formula  symmetry  functional  result
UO2(C2O4)·3H2O  P21/c  r2SCAN+rVV10 shifted to the HSE06 gap  refractive index at long wavelengths 1.61; electronic permittivity 2.58; refractive index at 589 nm 1.63; birefringence at long wavelengths 0.120; birefringence at 589 nm 0.135; Abbe number 36
YGe2TaO8  I-4m2  r2SCAN shifted to the HSE06 gap  refractive index at long wavelengths 1.95; electronic permittivity 3.81; refractive index at 589 nm 1.99; birefringence at long wavelengths 0.106; birefringence at 589 nm 0.109; Abbe number 41
NaLiScCl5  C2/c  r2SCAN+rVV10 shifted to the HSE06 gap  refractive index at long wavelengths 1.72; electronic permittivity 2.95; refractive index at 589 nm 1.75; birefringence at long wavelengths 0.018; birefringence at 589 nm 0.019; Abbe number 33
Ba2TiS4  I4/mmm  r2SCAN+rVV10 shifted to the HSE06 gap  refractive index at long wavelengths 3.00; electronic permittivity 9.01; refractive index at 589 nm 3.63; birefringence at long wavelengths 0.389; birefringence at 589 nm 0.352; onset of direct absorption at 1 per μm 0.86 eV